formula; system; method; remark; result
gaseous CoI(CO)3; name: tricarbonyliodocobalt; r²SCAN-D4//ωB97X-D3(BJ); "not checked against measurements; a ground state's spin is unsure"; "vertical ionization energy 8.50 eV; adiabatic ionization energy 8.47 eV; adiabatic electron affinity 2.60 eV"
gaseous WO(NMe2); name: (dimethylamido)oxotungsten; ωB97M-V//ωB97X-D3(BJ); not checked against measurements; "vertical ionization energy 7.78 eV; vertical electron affinity 1.17 eV"
gaseous ZnCl(OEt); name: chloro(ethoxo)zinc; r²SCAN-D4//ωB97X-D3(BJ); not checked against measurements; "vertical ionization energy 9.49 eV; adiabatic ionization energy 9.27 eV; adiabatic electron affinity 0.86 eV; anion vertical detachment energy 2.25 eV"
gaseous InCl(NMe2); name: chloro(dimethylamido)indium; r²SCAN-D4//ωB97X-D3(BJ); not checked against measurements; "vertical ionization energy 8.16 eV; adiabatic ionization energy (the cation is in loosely held pieces) 5.59 eV; vertical electron affinity 1.63 eV; adiabatic electron affinity 2.41 eV; anion vertical detachment energy 2.80 eV"
gaseous CF3O; name: trifluoromethoxy radical; CCSD(T)//ωB97X-D3(BJ); not checked against measurements; "vertical ionization energy 13.88 eV; vertical electron affinity 3.57 eV; anion vertical detachment energy 5.56 eV"
gaseous Al(CF3)3; name: tris(trifluoromethyl)aluminium; B2GP-PLYP-D3(BJ)//ωB97X-D3(BJ); -; vertical ionization energy 12.01 eV
gaseous AsH2(CF3); name: (trifluoromethyl)arsine; B2GP-PLYP-D3(BJ)//ωB97X-D3(BJ); -; "vertical ionization energy 10.87 eV; adiabatic ionization energy 10.04 eV"
gaseous SnOF2; name: difluorooxotin; ωB97M-V//ωB97X-D3(BJ); not checked against measurements; "vertical ionization energy 11.09 eV; adiabatic ionization energy 10.70 eV; vertical electron affinity 1.77 eV; adiabatic electron affinity 3.11 eV"